Computed values

Q: What does harmonic transition-state theory on rev-vdW-DF2 give for the splitting of surface-bound N2H4 into 2 surface-bound NH2 fragments on iridium(111) with a pre-existing fluorine coverage of 13.6 atoms per nm² (periodic surface cell of 1.03 square nanometres) (remark: this method missed its lab check on clean surfaces' barriers; no saddle, and the path may rise further)?
A: The 200 °C forward rate constant, log10(k/s⁻¹) is 5.9, the 300 °C forward rate constant, log10(k/s⁻¹) is 7.3, the 400 °C forward rate constant, log10(k/s⁻¹) is 8.3 and the log10 of the reverse reaction rate per site in s⁻¹ at unit coverages and 300 °C is 8.0.

Task: estimate the r2SCAN+rVV10//rev-vdW-DF2 result for transfer of CH2CHCHCH from adsorbed Ru(CH2CHCHCH) to the Ru(10-11) surface, leaving a Ru adatom (remark: the same calculation in rev-vdW-DF2 missed its lab check; the barrier may be too low, as DFT didn't follow the whole path).
Answer: activation energy from the adsorbed reactant 0.78 eV

Task: estimate the r2SCAN+rVV10 result for the band of the umbrella of CH3 bonded to N (4 modes per cell) at the reacting site after the step Hf(NEtMe)4 → Hf(NEtMe)3* + NEtMe* on bare β-Si3N4(0001) (1.5 nm² cell) (remark: such values missed their lab check in r2SCAN+rVV10; the product may have lower forms).
Answer: harmonic frequency ω of the band's lowest-frequency mode 1419 1/cm and highest harmonic normal-mode frequency within the band 1451 1/cm

Task: estimate the ωB97M-V//ωB97X-D3(BJ) result for the gas-phase dissociation NbBr2⁺ → NbBr + Br⁺ (remark: not checked against measurements).
Answer: energy of dissociation at 0 K 8.03 eV

Task: estimate the r2SCAN+rVV10 result for the reaction Fe* + Cl* + H2(g) → FeH* + HCl(g) at a top Fe atom (originally bonded to 5 Cl) on FeCl2(10-14) facet (in-plane supercell area: 1.50 nm2) (remark: not checked against measurements; a structure isn't fully relaxed).
Answer: energy change on ligand uptake 1.72 eV

Q: What does HSE06 on r2SCAN geometries give for a Zn atom (neighbours O at 1.95, 2.00, 2.11, 2.16 and 2.17 Å; nearest metal In at 3.16 Å; 4.5 Å from the defect) at interstitial H (charge 0; as H on metal; nearest metals Zn at 1.8 Å, Zn at 2.4 Å, Ga at 2.4 Å, In at 2.5 Å and In at 2.9 Å) in amorphous InGaZnO4 (remark: a learned potential made the glass; this form is never the stable one in HSE06)?
A: The s-channel spin population in the atom's projector augmented-wave sphere is 0.000 electrons, the α minus β p-electron population in the atom's PAW sphere is 0.002 electrons and the d-projected spin population within the atomic PAW sphere is 0.004 electrons.

Q: What does hybrid DFT (HSE06) give for a Cr–B defect pair (Cr_i–B_Si) in diamond cubic Si (Fd-3m) (charge +1, spin 2, about Cs symmetry, nucleus: Si with 1 B at 2.19 Å, 3 Si at 2.38 to 2.45 Å and 1 Cr at 2.61 Å, 2.61 Å from the atom with the most spin)?
A: The net unpaired spin inside the atomic Voronoi polyhedron is 0.036 electrons, the net s-electron spin within the atom's projector augmented-wave sphere is -0.001 electrons and the net p-electron spin within the atom's projector augmented-wave sphere is 0.006 electrons.

Task: estimate the RPBE//rev-vdW-DF2 result for Ta(CH3)(NH)Cl2/ε-TaN(10-11) (N-terminated surface) (remark: the same calculation in rev-vdW-DF2 missed its lab check; some starts fell apart, so it may be short-lived).
Answer: formation energy (reference states: Ta(s), CH4(g), HCl(g), NH3(g), H2(g)) -3.91 eV

Q: What does PBE0-D3(BJ)//ωB97X-D3(BJ) give for the gas-phase electron-impact dissociative ionization IrO2(OH)2 + e⁻ → OH⁺ + IrO2(OH) + 2e⁻ (remark: not checked against measurements)?
A: The 0 K thermochemical threshold energy is 14.68 eV.

Task: estimate the rev-vdW-DF2 result for the net ALD reaction TiBr4(g) + 2 Si2H6(g) → TiSi2(s) + 6 H2(g) + 2 SiBr2(g) (remark: this method missed its lab check, putting depositions too far uphill).
Answer: ΔE_elec of reaction 2.14 eV, reaction free energy at 200 °C with each gas at 1 bar -0.85 eV, reaction free energy at 300 °C with each gas at 1 bar -1.41 eV and reaction free energy at 400 °C with each gas at 1 bar -1.98 eV

Q: What does r2SCAN-D4//ωB97X-D3(BJ) give for electron-impact cracking of OsO2F gas to OsO2⁺ + F + 2e⁻ (remark: not checked against measurements)?
A: The 0 K thermochemical threshold energy is 15.01 eV.

Q: What does RPBE + defect scattering theory give for Zr on the Al site (ZrAl) in ZrAl (Cmcm) (remark: not checked against measurements)?
A: The average residual resistivity per at.% over crystal directions, dilute limit is 40.0 μΩ cm per at.%.

Q: What does r2SCAN+rVV10 give for a Mo monomer on a pseudomorphic W monolayer supported on Mo(110) (remark: not checked against measurements; the added element's arrangement is assumed)?
A: The ΔE_hop, easy direction is 0.771 eV.

Task: estimate the ωB97X-D3(BJ) result for gaseous SnH2Et (name: ethyldihydridotin).
Answer: central atom–ligand distance d(Sn–H) 1.721 angstrom, central atom–ligand distance d(Sn–C) 2.154 angstrom, bond angle ∠(C–Sn–H) 109 degrees and H–Sn–H angle 107 degrees

Task: estimate the DFT (r2SCAN) result for a H–S defect pair (H_i–S_O) in quartz (SiO2) (P3221) (charge +1, atom: Si with 3 O at 1.59 to 1.60 Å and 1 S at 2.19 Å, 2.2 Å from the defect).
Answer: ground-state partial charge on silicon from Bader analysis 3.13 e and shift in the QTAIM atomic charge of Si from its value in the defect-free crystal -0.10 e

Task: estimate the B2GP-PLYP-D3(BJ)//ωB97X-D3(BJ) result for the electron-attachment-induced cleavage of vapor-phase Si(O)H2 into neutral SiH2 and the atomic oxygen anion (remark: not checked against measurements).
Answer: 0 K thermochemical threshold energy 4.93 eV